We ran optB86b-vdW on r2SCAN geometries on sodium interstitial migration in TaN [P-62m] (remark: not checked against measurements) and found that its migration barrier within the (001) plane is 1.54 eV and its migration energy for three-dimensional diffusion is 1.68 eV. We ran HSE06 on r2SCAN geometries on As substituting for P at the In core of a 30° Shockley partial in InP [F-43m] (Burgers vector 1/6⟨112⟩, line along ⟨110⟩, glide plane (111), core structure: glide set, with its core atoms paired along the line, one defect per 16.7 Å of line) (remark: not checked against measurements) and found that its most stable charge state at the dislocation core with the Fermi level 65% of the way up the gap is 0.00 e and its lowest-formation-energy charge state in the bulk crystal, E_F − E_V = 65% of E_g is 0.00 e. When P on Si's site next to interstitial H in ZrSiO4 [I41/amd] (in its lowest form at each charge) is calculated with HSE06 hybrid DFT (remark: not checked against measurements), the relaxation volume ΔV_rel of the -2 charge state, Fermi energy at the valence band edge is 9.0 Å3, the charge-state -2 relaxation volume, Fermi level pinned to the conduction band edge is 0.2 Å3, the gradient of formation energy against tensile biaxial strain, (001) plane, charge -2, p-type limit (E_F at VBM) is -32 meV/%, the dE_f/dε for uniaxial stress ∥ [100] (ε > 0 in tension, q = -2, E_F = E_VBM, min. over orientations) is -23 meV/% and the maximum strain derivative of the defect formation energy over orientations, uniaxial tension along [100], charge state -2, Fermi level at the VBM is -7 meV/%. When the recoil ejection of Cl from the surface of initially bare Al(111), then modified (added Cl: 10.9 per nm²) (kick along the outward normal to the Cl atom, which has 1 Cl-Al bond to the surface and is outermost, 0.83 nm² cell at 0 K) is calculated with r2SCAN molecular dynamics (remark: this method missed its lab check on differences between elements' cohesive energies), the recoil energy at the ejection threshold is 6.55 eV and the ratio of the recoil energy threshold to the removal energy with atoms held fixed is 1.31. When 2H-MoS2 (P63/mmc) substitutionally doped with rhenium to 7.7×10²⁰ cm⁻³ (4.17% of the molybdenum sites) (bulk layered material, ordered neutral dopants, lattice constants fixed at pristine r2SCAN+rVV10 values, SOC neglected) is calculated with HSE06 on r2SCAN+rVV10 geometries (remark: this method missed its lab check), the theoretical E_g(doped) − E_g(undoped), taken between host-like band edges is 0.002 eV. When S on O's site next to a vacancy of O in beta-Ga2O3 [C2/m] (on the O site with 3 Ga neighbours at a mean 1.91 Å and the O site with 3 Ga neighbours at a mean 1.91 Å, net spin 0 μB at charge +2 and 1 μB at charge +1, in a metastable form at charge +2) is calculated with DD-r2SCAN (remark: one charge is never the lowest (negative U); from an extrapolated curve; such values missed their lab check), the relaxation energy in charge state +1, from the equilibrium geometry of charge state +2 is 1.85 eV. We ran r2SCAN+rVV10 on the ligand transfer O* + BF3 → O-BF2* + F*, which hands F to a top Si atom (originally bonded to 4 O) on amorphous SiO2 (1.4 free OH per nm²) (in-plane supercell area: 1.45 nm2) (remark: one patch of a glass that a learned potential made; the site is in a strained three-membered ring; the surface is metastable, as it has a lower form) and found that its Bader charge of the reacting Si at the TS is 3.33 e, its Bader charge of the reacting O at the TS is -1.67 e, its Bader charge of the reacting B at the TS is 2.51 e and its Bader charge of the reacting F at the TS is -0.86 e. We ran HSE06 ΔSCF on r2SCAN geometries on an O atom (neighbours Zn at 2.18 Å (which has 5 O), In at 2.18 Å (5 O), In at 2.19 Å (6 O), In at 2.41 Å (5 O); 3.36 Å from the defect) at an O vacancy with one H 2.8 Å away (charge -1; as H on metal; the missing O was bonded to 3 In and 1 Ga; the metals nearest to the vacant site are Ga at 1.4 Å, In at 2.0 Å, In at 2.5 Å, In at 3.6 Å and Ga at 3.9 Å) in amorphous phase of In-Ga-Zn-O with 3:1:1 cation stoichiometry (remark: not checked against measurements; a learned potential made the glass; metals trap two of the electrons, and in HSE06 such forms are almost never as stable as charge +1; without the cell's charged background, about 0.2 eV higher per unit of positive charge) and found that its O 1s core-level shift (CLS) from the mean O binding energy in the pristine film is -0.35 eV. When the surface reaction CHOH* → HCO* + H* over θ-CuAl2(101) (Al/Cu termination) is calculated with optB88-vdW//rev-vdW-DF2 (remark: the same calculation in rev-vdW-DF2 missed its lab check), the E_a from the adsorbed reactant is 0.65 eV. We ran ωB97X-D3(BJ) on the oxidative addition (OA) saddle point of the gas-phase reaction RhCl(PF3) + H2S → RhH(SH)Cl(PF3) (on the triplet potential energy surface) and found that its interatomic distance R(S-H) of the cleaving bond is 1.82 Å, its Mayer bond index of the breaking S···H bond is 0.33, its interatomic distance R(Rh-S) of the incipient bond is 2.32 Å, its Rh–S Mayer bond order (forming bond) is 0.83, its interatomic distance R(Rh-H) of the incipient bond is 1.62 Å and its Rh–H Mayer bond order (forming bond) is 0.60. When a vacancy on the zinc sublattice complexed with an aluminum dopant on a zinc site in sphalerite (ZnS) (in the lowest-energy configuration along its migration path) is calculated with r2SCAN meta-GGA (remark: not checked against measurements), the lowest principal elastic dipole moment at charge -1 and E_F = E_v (positive sign: defect expands the lattice) is -4.7 eV, the intermediate principal component of the defect elastic dipole in charge state -1, Fermi energy at the valence-band maximum, positive for a defect that expands the host is -4.6 eV and the highest principal component of the elastic dipole tensor, P_max (charge state -1, Fermi level at the valence band maximum, positive for expansion of the host) is -4.0 eV. We ran LC-ωPBE-D3(BJ)/SMD//B3LYP-D4 on the Nb–N bond-breaking step in wet etching of surface-oxidized niobium nitride by aqueous H2O2 (NbO(OH)2-NHNbO(OH)2 cluster, no O–O scission) (extra explicit waters: 3, etchant: 1 M, path: new group binds to the metal first) (remark: this method missed its lab check; in ωB97M-V/SMD it lies below a neighboring minimum, so is no barrier from that side; includes the metal's uptake of water; the metal may hold too few waters; forms with a further bridge, which can be much lower, were left out) and found that its first transition-state free energy referenced to the reactants at infinite separation (niobium–oxygen bond formation, 25 °C) is -70.6 kJ mol⁻¹. We ran DLPNO-CCSD(T)/CBS//B3LYP-D4 plus ωB97M-V/SMD solvation on the cleavage of the Si–Cl bond in SiH3-Cl by aqueous HF (associative pathway, 3 additional explicit waters, etchant concentration 1 mol/L) (remark: this method missed its lab check) and found that its Δ‡G at 25 °C (greatest increase from the reactants or any preceding local minimum) is 35.3 kJ mol⁻¹ and its log10(k_Eyring/s⁻¹) per bond at 25 °C with 1 mol/L etchant is 6.6. We ran RPBE//rev-vdW-DF2 on the reaction Ni(CO)4* → Ni(CO)3* + CO* on Ni/Si-terminated NiSi(111) precovered with 5.2 Cl per nm² (1.16 nm² cell) (remark: the barrier may be far too high, as the path may not begin at the reactant's lowest pose; the layer rearranges into a higher form than its reference, and a lower one may exist; the search may have missed a lower arrangement of the layer; the barrier may be far too high, as the top wasn't joined to the reactant; no saddle, as the path falls straight to the products) and found that its apparent activation energy along the proposed path, relative to the reactant in the gas phase is 2.25 eV. When solid Fe(C11H18NS)(C5H5) (molecular crystal, space group P21/c, 4 formula units per primitive cell, an ordered model of a disordered crystal) is calculated with r2SCAN-D4//rev-vdW-DF2 (remark: the same calculation in rev-vdW-DF2 missed its lab check on differences between like compounds), the sublimation energy at 0 K without ZPE is 107.3 kJ mol⁻¹, the latent heat of sublimation at 298 K, estimated by subtracting 2RT from the static energy is 102.4 kJ mol⁻¹ and the D4 vdW part of the vibrationless sublimation energy is 72.5 kJ mol⁻¹. We ran HSE06 hybrid DFT on an O vacancy with extra NH, near the a-HfO2/a-In2O3 interface (in the amorphous HfO2, 1.0 Å away from interface 1) (remark: one site in one model; the passivant doesn't stay bonded at the defect; the defect moves or rebonds away from this site; its depth differs with its charge) and found that its total spin magnetisation in charge state +5 is 1 Bohr magnetons and its Hirshfeld spin moment of the N atom carrying the most spin, charge state +5 is 0.54 Bohr magnetons. When the recoil ejection of Cl from the surface of Si0.5Ge0.5(100) (2×1), H-capped on every dimer atom, with 0.8 nm⁻² of the H exchanged for Cl (4.978 eV primary knock-on atom Cl in the topmost position, 1 Cl–Si bond to the slab, directed along the normal toward vacuum, 1.22 nm² cell, 0 K, one simulation) is calculated with r2SCAN molecular dynamics, the kinetic energy of Cl along the surface normal at t = 10.2 fs is 4.08 eV, the kinetic energy of Cl along the surface normal at t = 22.52 fs is 2.81 eV, the kinetic energy of Cl along the surface normal at t = 35.72 fs is 1.88 eV, the kinetic energy of Cl along the surface normal at t = 53.32 fs is 1.14 eV and the kinetic energy of Cl along the surface normal at t = 77.52 fs is 0.76 eV. When the dissociation of SiH3N(C(CH3)(NCH3))(CH3)* into SiH2N(C(CH3)(NCH3))(CH3)* and H* on Co/Si-terminated CoSi2(110) is calculated with harmonic transition-state theory on rev-vdW-DF2 (remark: this method missed its lab check on barriers; it probably has a faster way to split), the 200 °C forward rate constant, log10(k/s⁻¹) is 11.2, the 300 °C forward rate constant, log10(k/s⁻¹) is 11.5, the 400 °C forward rate constant, log10(k/s⁻¹) is 11.6, the log10 of the reverse rate coefficient in s⁻¹ per surface site at 300 °C, for unit coverages of the reacting species is -0.4 and the log10 of the reactive sticking probability at 300 °C is -0.3. We ran rev-vdW-DF2 on Ti(CH3CH(CH2)O)(CH3CH(CH3)O)3 adsorbed on Si/Ti-terminated Ti5Si3(0001) (remark: this method missed its lab check; the program warned about an electronic state) and found that its E_f (vs. Ti(s), CH4(g), H2O(g), H2(g)) is 0.57 eV. When zinc atom replacing nickel at the Σ3 [1-10](111) symmetric tilt grain boundary in NiAl of CsCl type (site of lowest segregation energy, one solute atom per 0.57 nm²) is calculated with r2SCAN meta-GGA, the distance between the zinc solute and its closest nickel neighbor is 2.30 Å, the distance between the zinc solute and its closest aluminum neighbor is 2.49 Å, the net Bader charge of the Zn solute is -1.05 e and the Zn solute Voronoi volume is 12.9 Å3. When a native nitrogen interstitial complexed with a native nitrogen interstitial in AlN (charge state -1, total spin 1/2, approximate point group C1) is calculated with HSE06 hybrid DFT, the sum of Al atomic spin populations is 0.08 electrons and the sum of N atomic spin populations is 0.92 electrons. When an ordered monolayer of the alkyne C8H6 (R-C≡CH → RCC* + ½ H2, R = phenyl) on pristine (111) facet of Ir is calculated with BEEF-vdW on rev-vdW-DF2 geometries (remark: this kind of calculation missed its lab check), the energetically most favorable coverage on a per-molecule basis (out of 3.93, 4.49 and 5.24) is 3.93 molecules/nm². When a Zn atom (bonded to 4 O; 2.30 Å from the defect) at an O vacancy holding one H (charge -1; as H on metal; the missing O was bonded to 1 In and 2 Zn; nearest metals Zn at 1.6 Å, Zn at 1.8 Å, In at 1.8 Å, Zn at 2.8 Å and In at 2.9 Å) in amorphous In-Ga-Zn oxide (In:Ga:Zn = 1:1:4) is calculated with r2SCAN meta-GGA (remark: such values missed their lab check; a learned potential made the glass; metals trap two of the electrons, and in HSE06 such forms are almost never as stable as charge +1), the ⁶⁷Zn NMR quadrupolar coupling parameter C_Q is -30.6 MHz and the η (EFG) is 0.61. When gaseous Fe(CO)3(NH3) (name: amminetricarbonyliron) is calculated with CCSD(T)//ωB97X-D3(BJ) (remark: not checked against measurements; a large triples correction; spin-contaminated; a ground state's spin is unsure), the adiabatic ionization potential is 6.67 eV. We ran HSE06 on r2SCAN geometries on Si3Ge (P-4m2) with a substitutional Tl concentration of 7.5×10²⁰/cm³ (2.08% of Si lattice sites) (ordered (non-random) alloy, ordered array of neutral dopants, site adjacent to 2 Si and 2 Ge atoms, undoped-host r2SCAN cell, site point group C2v, SOC off) (remark: not checked against measurements; another form is close in energy, and other methods may prefer it) and found that its free holes per dopant is 1. When an O atom (bonded to 2 In, 1 Ga and 1 Zn at 1.90 to 2.40 Å) in amorphous phase of In-Ga-Zn-O with 2:3:1 cation stoichiometry (quenched sample no. 8, free of defects) is calculated with r2SCAN meta-GGA (remark: such values missed their lab check; a learned potential made the glass), the ¹⁷O quadrupolar coupling constant C_Q is 3.85 MHz and the η (EFG) is 0.86. When a Ga atom (neighbours O at 1.89, 1.91, 1.93 and 2.09 Å; H at 1.62 Å; nearest metal Ga at 3.08 Å; 1.62 Å from the defect) at interstitial H (charge -1; as H on metal; nearest metals Ga at 1.6 Å, Ga at 2.3 Å, Ga at 2.8 Å, Ga at 2.9 Å and Zn at 3.0 Å) in gallium zinc oxide (amorphous, 5 Ga per 1 Zn) is calculated with r2SCAN meta-GGA (remark: such values missed their lab check; a learned potential made the glass; usually not the lowest form at this charge; the sign means little, as η is near 1), the NQCC C_Q for Ga-71 is 12.3 MHz and the η (EFG) is 0.91. When an extra B atom in amorphous TaN (mean over cells, no tunneling) is calculated with RPBE + harmonic transition-state theory on rescaled r2SCAN geometries and vibrations (remark: not checked against measurements; the glass itself settled at a site, which makes this unsure; a most stable site has a host atom moved to another place, and a lower one may have been missed; for H in metallic glasses such barriers are mostly above the measured ones; a learned potential made the glass; may be off by several orders of magnitude), the log₁₀ D (D in m²/s) at 25 °C is -58.2, the log₁₀ D (D in m²/s) at 100 °C is -47.8 and the log₁₀ D (D in m²/s) at 400 °C is -29.4. We ran r2SCAN + Kubo-Greenwood on PBEsol geometries on disorder due to antisite defects in TiAl3 [I4/mmm] (D0₂₂ lattice, degree of long-range order 0.50 (1 ordered, 0 fully disordered), ferromagnetically initialized, without thermal displacements, directional average) (remark: not checked against measurements; a cell changed shape, which a film might not allow; this functional tends to overestimate metals' moments; relaxed without spin) and found that its single-spin-channel residual resistivity ρ_0 (spin parallel to the initial magnetisation) is 300 micro-ohm cm and its residual resistivity ρ_↓ of the spin channel antiparallel to the initial magnetic moments is 290 micro-ohm cm. When interstitial O at the asymmetric 35.4° grain boundary (1 -4 1)/(-11 -4 5) (Σ27) in bcc W (site ranked 80 of 88 from the most stable by a learned potential, 0.78 solute atoms per nm²) is calculated with LAK + Landauer transport (remark: the same calculation in r2SCAN missed its lab check on pure metals' clean boundaries; it moved off that site as it relaxed), the increase in resistance-area product over the clean boundary is 0.241 fΩ m², the areal resistance is 1.90 fΩ m², the 1 − T̄ for electrons incident from the (1 -4 1) grain (T̄ = mean transmission probability) is 59.5 %, the 1 − T̄ for electrons incident from the (-11 -4 5) grain (T̄ = mean transmission probability) is 57.9 % and the area-normalised Landauer conductance, G/A is 0.3095 ×10¹⁵ S/m². When SiH2Cl2 adsorbed on Ni-terminated δ-Ni2Si(100) (axes b < a < c) precovered with 22.9 Ni per nm² (periodic surface cell of 1.05 square nanometres) is calculated with rev-vdW-DF2 (remark: this method missed its lab check on clean surfaces; an adsorbed state may be short-lived; it may split as it lands; it binds differently on the clean surface), the change in adsorption energy relative to the clean surface (positive = weaker binding) is 0.88 eV. We ran r2SCAN meta-GGA on an O atom (neighbours Ga at 1.88 Å (which has 4 O), Zn at 1.93 Å (4 O), Zn at 2.00 Å (4 O), In at 2.39 Å (6 O)) in amorphous phase of In-Ga-Zn-O with 4:1:1 cation stoichiometry (quenched sample no. 7, free of defects) (remark: not checked against measurements; a learned potential made the glass) and found that its O 1s BE shift (initial state only) vs. mean O BE of the defect-free film is -0.07 eV.